First-principles data

| Formula | Symmetry | Theory | Result |
|---|---|---|---|
| Ag1 Ba4 Cu3 | Pmm2, No. 25 | r²SCAN | field gradient Vzz (Ag) 7.57 ×10²¹ V/m²; field gradient's asymmetry (Ag) 0.38 |
| La1 Pd1 Y2 | Pnma, No. 62 | r²SCAN | bulk modulus 48 GPa |
| Ag1 F6 Sc1 Sr1 | P-31c, No. 163 | r2SCAN shifted to the HSE06 gap | refractive index at long wavelengths 1.49; electronic permittivity 2.22; refractive index at 589 nm 1.50; birefringence at long wavelengths 0.016; birefringence at 589 nm 0.017; Abbe number 74 |
| Co3PdPt12 | P4/mmm | r²SCAN | states at the Fermi level per eV per atom of its element (Co 3d) 0.54; states at the Fermi level per eV per atom of its element (Pd 4d) 0.71; states at the Fermi level per eV per atom of its element (Pt 5d) 0.86 |
| Ga3 Pd1 | Pnma, No. 62 | r²SCAN | mean Bader basin volume (Pd) 18.7 Å³; mean Bader basin volume (Ga) 15.8 Å³ |
| Fe2RhPt | P4/mmm | r²SCAN | resistivity times mean free path along worst axis 19.7 ×10⁻¹⁶ Ω m² |
| S2 Te1 Y2 | Immm, No. 71 | r2SCAN+rVV10 | bulk modulus 52 GPa |
| ordered CaHg<sub>0.75</sub>Cd<sub>0.25</sub> | R-3m, No. 166 | r²SCAN | mean Bader basin volume (Ca) 15.2 Å³; mean Bader basin volume (Hg) 39.0 Å³; mean Bader basin volume (Cd) 36.2 Å³ |
| Cu1 Pd4 Pt4 | I4/mmm, No. 139 | r²SCAN | volume 14.7 Å³ per atom |
| Cr1 O6 Se2 | P2<sub>1</sub>/c, No. 14 | r2SCAN+U | gap slope with pressure 18.5 meV/GPa; calculated gap slope with log volume -0.58 eV; calculated least direct gap slope with log volume -0.50 eV; log moment slope with log volume 0.14; hydrostatic bulk modulus 31.5 GPa |
| Cu2InGaTe4 | I-42m | r2SCAN+rVV10 | field gradient Vzz (Cu) -0.65 ×10²¹ V/m²; field gradient's asymmetry (Cu) 0.00; quadrupole coupling size (Cu) 3.45 MHz; highest NQR line (Cu) 1.72 MHz; field gradient Vzz (In) 0.84 ×10²¹ V/m²; field gradient's asymmetry (In) 0.00 |
| Ni6PtCu2 | C2/m | r²SCAN | resistivity times mean free path along worst axis 10.6 ×10⁻¹⁶ Ω m²; spin polarisation of current 62 % |
| Cs1 Hg1 Li1 Se2 | I-4m2, No. 119 | r2SCAN+rVV10 | electron density of states mass 0.19 m_e; effective density of conduction states at 300 K 2.1e+18 per cm³; distance to the next conduction band 2.17 eV; hole mass 0.96 m_e; hole density of states mass 1.1 m_e; effective density of valence states at 300 K 2.8e+19 per cm³ |
| Ba1 Ca1 N1 | P3m1, No. 156 | r2SCAN+rVV10 | reflectance (450 nm) 26 %; reflectance (550 nm) 24 %; reflectance (633 nm) 20 %; reflectance (650 nm) 18 % |
| PdPt3Ga | Cmcm | r²SCAN | width of hyperbolic range 0.00 eV; mean interband ε2 from 800 to 2500 nm 60 |
| Eu2GeS4 | P21 | r2SCAN shifted to the HSE06 gap | calculated onset above band gap 0.03 eV; onset of direct absorption at 10 per μm 2.35 eV; direct absorption at 589 nm 2.4 per μm; efficiency of an ideal solar cell 0.5 μm thick by direct absorption 21.2 % |